First-principles data

Formula & Symmetry & Case & Method & Remark & Result \\
\hline
Si dangling bond (three Si back bonds) near the interface of Al2O3/SiO2/Si(001) & - & 0.7 Å into the Si from interface 4, the lower (001) face of Si against SiO2, Fermi level at the VBM of Si, against H2 molecules & DFT-r2SCAN & one site in one model; not checked against measurements & formation energy relative to the H-passivated site (q = +1) 1.27 eV; formation energy relative to the H-passivated site (q = 0) 1.04 eV; formation energy relative to the H-passivated site (q = -1) 1.66 eV \\
the reaction CHNH* → CNH* + H* on Cu(111) & - & - & harmonic transition-state theory on rev-vdW-DF2 & this method missed its lab check on barriers & log10 kf(200 °C) in s⁻¹ 5.3; log10 kf(300 °C) in s⁻¹ 6.8; log10 kf(400 °C) in s⁻¹ 7.9; log10 of the site-normalized backward rate constant in s⁻¹ at unit coverages, 300 °C 5.7 \\
amorphous SiO2 with 4.1 OH per nm² & - & C atom (in a molecule with no bond to the surface; bonded to 2 H and 2 C) of intact adsorbed EtCOOH, coverage 0.69 per nm² & HSE06 ΔSCF on r²SCAN+rVV10 geometries & not checked against measurements; one small patch, and a learned potential made the glass; the surface is metastable, as it has a lower form & core-level C 1s binding-energy shift (relative to C bonded to 2 H and 2 C in gaseous EtCOOH) -0.86 eV \\
the third transition state in the aqueous cleavage of the Si-N bond of SiF2-NH in the ring SiF2NH(SiH2NH)2 (a cluster model of silicon nitride) by F⁻ & - & 3 further explicit waters, etchant at 1 mol/L, associative path; at this point: Si-F forms & B3LYP-D4/C-PCM & - & length of the Si–N bond to the leaving group 1.959 Å; imaginary frequency magnitude 141 cm-1; length of the forming Si–F bond 2.452 Å; angle θ between the incipient bond and the bond to the leaving group (LG) 72 ° \\
slab model of the monoclinic HfO2 (100) surface (P21/c, free-standing, 6 cation layers) & - & 2 added O (peroxo) per side per 27 Å² cell & HSE06 on r²SCAN+rVV10 geometries & not checked against measurements; the k-mesh can miss a band edge & depth of the bulk conduction band minimum below the mean vacuum level of the two faces 4.58 eV \\
the reaction Rh(acac)3* → Rh(acac)2* + acac* on Rh(111) precovered with 2.5 CH3 per nm² & - & 1.57 nm² cell, acac: acetylacetonate & harmonic transition-state theory on r²SCAN+rVV10//rev-vdW-DF2 & the same calculation in rev-vdW-DF2 missed its lab check on clean surfaces' barriers; the layer rearranges into a higher form than its reference, and a lower one may exist; the search may have missed a lower arrangement of the layer; any barrier to entering the layer is left out; DFT didn't follow the whole path; the saddle is mainly another motion than the bond's breaking; the slab's lower magnetic state isn't used; may be too fast, as any rise to the separated fragments isn't counted & log10 of the probability of reaction per impinging gas molecule at 300 °C, provided the layer does not block it 0.0 \\
clean (0001) surface of ruthenium & - & reaction Ru(tmm)(CO)3 → Ru(tmm)(CO)2* + CO* (Ru(tmm)(CO)3 = tricarbonyl(trimethylenemethane)ruthenium) at a full inhibitor layer of acetylacetone (enol) (bound by Hacac → C5H7O2* + ½ H2; 2.5 per nm²), 1.57 nm² surface unit cell & r²SCAN+rVV10 & not checked against measurements; the inhibitors move aside, over an unknown barrier & final-state energy with products adsorbed, relative to reactants at infinite separation -2.52 eV \\
cubic AlAs & - & Ti_{Al}, each chemical potential set to the energy per atom of the pure element & DFT-HSE06 & a hybrid suits this metal reservoir poorly; not checked against measurements & defect formation energy at mid-gap 0.62 eV; stable charge state q at midgap EF 0.00 e; defect formation energy at the valence band maximum (q = +1) -0.03 eV; defect formation energy at the valence band maximum (q = 0) 0.62 eV; defect formation energy at the valence band maximum (q = -1) 2.34 eV \\
isolated system of two neutral hafnium atoms & - & classical trajectories on the repulsive branch of the lowest potential curve found, at the stated c.m. energy & scalar-relativistic LDA & not checked against measurements & diffusion cross section at 100 eV 4.98 Å²; diffusion cross section at 300 eV 3.37 Å²; diffusion cross section at 1000 eV 2.06 Å²; diffusion cross section at 3000 eV 1.23 Å² \\
ZrN & Fm-3m & isolated [110] nanowire with a diameter of 0.43 nm, made, modeled as a periodic Zr2N2 cell of 4 atoms & RPBE on rescaled r²SCAN geometries & - & broadened density of states at the Fermi level (EF in the band gap) 0.0032 states/(eV atom) \\
gas-phase adduct of RhCl(CO) with Si2H6 preceding oxidative addition to form Rh(SiH3)2Cl(CO) & - & S = 1 & PW6B95-D3(BJ)//ωB97X-D3(BJ) & not checked against measurements & enthalpy at 298 K with respect to the infinitely separated reactants -65.7 kJ/mol \\
amorphous phosphosilicate with a 1:8 phosphorus-to-silicon atom ratio (represented by Si32P4O74) & - & reaction P-O + H2O → P-OH + H-O of one molecule with one P-O bond, at a representative 1.54 Å P–O bond, attacked P coordinated by 4 O, leaving O by 1 P and 1 Si, P–O–Si angle 157° & r²SCAN+rVV10 & this method missed its lab check on reaction energies; the glass is a bond-switching model & ΔrE relative to the infinitely separated molecule and glass, negative if exoergic 0.51 eV \\
rutile TiO2–HfO2 with (001) superlattice ordering & - & 1 and 3 cation planes in turn, stress-free, space group Cmmm & DD-PBE0 on r²SCAN+rVV10 geometries & not checked against measurements & calculated Eg 4.4 eV \\
gaseous Ru(allyl)(cod) & - & name: (allyl)(1,5-cyclooctadiene)ruthenium & binary-encounter-Bethe (BEB) theory on Hartree-Fock orbitals with an ωB97M-V threshold & not checked against measurements; Hartree-Fock's electronic state may differ from DFT's & electron-impact ionisation rate coefficient for Maxwellian electrons at kT = 2 eV 1.5e-15 m³/s; electron-impact ionisation rate coefficient for Maxwellian electrons at kT = 3 eV 9.1e-15 m³/s; electron-impact ionisation rate coefficient for Maxwellian electrons at kT = 5 eV 5e-14 m³/s; electron-impact ionisation rate coefficient for Maxwellian electrons at kT = 10 eV 2.4e-13 m³/s \\
β-Si3N4 & P63/m & interstitial O, charge +1, C1 symmetry, local vibrational mode: the only one, mainly a stretch of N-O & DFT-r2SCAN & - & Δω_harm (¹⁶O → ¹⁸O at the defect O) -40.2 cm-1; harmonic ¹⁴N → ¹⁵N isotope shift for an N atom 1.32 Å from the defect O atom -17.1 cm-1 \\
interstitial N in a stack of orthorhombic Hf0.5Zr0.5O2 between TiN(111) electrodes & - & interface #1, 1.4 Å from the electrode's outermost atomic layer, 6.3×10¹³/cm² & DFT-PBEsol & one site in one model; not checked against measurements & defect formation energy at the electrode Fermi level, referenced to N2 molecules -3.75 eV \\
diffusion of the Al vacancy along the coincidence interface of Al3Sc(111) with Ru(0001) & - & surface cell ratio 3:13, misorientation 16.1°, Ru strain ε1 = 2.7%, ε2 = 2.7% & DFT-PBEsol & the same calculation in r2SCAN missed its lab check; an idealized interface & activation energy for migration along [10-1] 0.59 eV; activation energy for migration along [-12-1] 0.59 eV; minimum migration barrier over directions, relative to the bulk value -0.40 eV; migration barrier in the easiest direction minus the bulk's, plus the segregation energy -0.41 eV \\
copper–zirconium neutral-atom pair in isolation & - & lowest-energy electronic solution found & scalar-relativistic r²SCAN & - & E(HOMO) at a distance of 2 Å -3.62 eV; E(HOMO) at a distance of 2.2 Å -3.57 eV \\
amorphous 1:2:1 indium-gallium-zinc oxide & - & O atom (neighbours Ga at 1.82 Å (which has 4 O), Ga at 1.89 Å (5 O), In at 2.09 Å (5 O); 2.66 Å from the defect) at an O vacancy (charge 0; the missing O was bonded to 1 In, 2 Ga and 1 Zn; nearest metals Ga at 1.6 Å, In at 1.7 Å, Ga at 2.5 Å, Zn at 2.6 Å and In at 3.8 Å), smeared by 1 eV, energy axis anchored to the peak position measured for ZnO & r²SCAN with half a core hole & such values missed their lab check; a learned potential made the glass & photon energy at which the O K-edge absorption cross section first reaches 0.25 Mb 532.33 eV; O K-edge absorption centroid position in the 528–548 eV window 539.20 eV; X-ray absorption peak energy Ep (O K edge, 1st of 3 peaks) 534.5 eV; O K-edge absorption peak energy (2nd of 3 peaks) 538.0 eV; O K-edge photoabsorption peak location (no. 3 of 3) 540.0 eV \\
IrI → Ir + I (gas phase) & - & - & PBE0-D3(BJ)//ωB97X-D3(BJ) & not checked against measurements; includes a large, rough spin-orbit shift & ΔE_diss(0 K) 2.60 eV \\
a free-standing (001) film of 10 cation layers cut from rutile (P42/mnm) TiO2 & - & 2×2 cell, with 2 H2O taken up on each face per 84 Å² cell & r²SCAN+rVV10 & not checked against measurements & (d_1,2 − d_bulk)/d_bulk for cation planes numbered from the surface (mean over both sides of the slab) -17.3 %; (d_2,3 − d_bulk)/d_bulk for cation planes numbered from the surface (mean over both sides of the slab) 14.9 %; (d_3,4 − d_bulk)/d_bulk for cation planes numbered from the surface (mean over both sides of the slab) -9.8 %; (d_4,5 − d_bulk)/d_bulk for cation planes numbered from the surface (mean over both sides of the slab) 9.4 %; (d_5,6 − d_bulk)/d_bulk for cation planes numbered from the surface (mean over both sides of the slab) -8.2 % \\
polar orthorhombic ZrO2 (Pca21) with clustered Ce dopants on 12.5% of the cation sites & - & no applied stress or strain, modeled with a Zr28Ce4O64 cell & DFT (LDA) & - & cell parameter a 5.240 Å; cell length b 5.070 Å; c-axis lattice constant 5.092 Å \\
AlEt3 adsorbed on TiN(111), with a full layer of O in the places of the next N & - & intact molecule, surface coverage 1.08 nm^-2 & r²SCAN+rVV10 & an idealized termination; a bond of the surface opens & deformation energy of the surface 1.70 eV; adsorbate preparation energy 1.58 eV; adsorbate-surface interaction energy E_int at the adsorbed geometry -4.49 eV; nonlocal dispersion contribution to the adsorption energy -0.56 eV \\
Dy-doped polar orthorhombic Hf0.5Zr0.5O2 (Pca2₁) with Dy on 6.25% of cation sites and charge-compensating vacancies on 1.56% of O sites & - & σ = 0, one Hf15Zr15Dy2O63 SQS supercell, coherent polarization reversal with polar/spacer layer exchange & DFT-r2SCAN & not checked against measurements & activation barrier for ferroelectric switching 48.0 meV per formula unit; reaction energy of polarization switching, E_final − E_initial, without dopant rearrangement 16.2 meV per formula unit; spontaneous polarisation along c, taken as half the switched charge 46.6 μC cm⁻² \\